Computed values

At the PET-OMAD-S (machine-learned potential) level, ullmannite-type IrSbSe shows a longitudinal wave speed c_L in a polycrystal of 4.625 km/s, a polycrystalline transverse sound velocity of 2.636 km/s and a θ_D from elastic constants of 323.0 K.